Simulation summary

compound  symmetry  system  functional  remark  substitution energy [eV]
ZnIn2SSe3  P1  I substituting for Se (site 2 of 3), 1 in 15  mBEEF  doubtful: it includes the strain energy of another functional's geometry  1.43
hexagonal Hf2GeN  P63/mmc  substitutional carbon impurity at the nitrogen site (C_N), substituted fraction x = 1/8  r2SCAN meta-GGA  doubtful  0.82
rhombohedral ordered Sr0.75Ca0.25Al2  R3m  substitutional potassium impurity at the strontium site (K_Sr) (next to 12 Al, 3 Ca and 1 Sr), substituted fraction x = 1/12  SCAN+rVV10  doubtful: it includes the strain energy of another functional's geometry  1.37
tetragonal ordered Ta0.5Nb0.5Mo  P4/mmm  substitutional tungsten impurity at the tantalum site (W_Ta), substituted fraction x = 1/8  TM  doubtful: it includes the strain energy of another functional's geometry  0.19
triclinic BBaBiS4  P-1  substitutional zinc impurity at the boron site, 1 in 6  PET-OMat-S (machine-learned potential)  -  0.98
tetragonal LaPd5P  P4/mmm  substitutional selenium impurity at the phosphorus site (Se_P), substituted fraction x = 1/4  HSE06 hybrid DFT  -  0.94
tetragonal Ta3B2  P4/mbm  substitutional zinc impurity at the tantalum site (Zn_Ta) (6-fold site), substituted fraction x = 1/18  SevenNet-l3i5 (machine-learned potential)  -  2.61
Ca3PtGa3Sn2  P31m  In substituting for Sn, 1 in 6  r2SCAN+D3(BJ)-ATM  doubtful: it includes the strain energy of another functional's geometry  0.56